| Crystal | Symmetry | Method | Result |
|---|---|---|---|
| Sr2Pb intermetallic | Fm-3m, #225 | r²SCAN+rVV10 | crystallographic density D_x 4.93 g/cm3; formation energy ΔE_cp relative to the most competing phases 38 meV atom⁻¹; cohesive energy of the solid 3.01 eV/atom |
| LuCrSe3 | Pnma | r²SCAN+rVV10 | exchange splitting of the conduction band minimum 1.07 eV |
| Ta3C2 | P63/mmc | r²SCAN | crystallographic density D_x 14.78 g/cm3; formation energy ΔE_cp relative to the most competing phases 58 meV atom⁻¹; cohesive energy of the solid 8.47 eV/atom; total density of states (TDOS) at E_F 0.48 per eV per atom |
| BaCuBS3 | Pnma, #62 | r²SCAN | atomic volume 22.0 A^3/atom |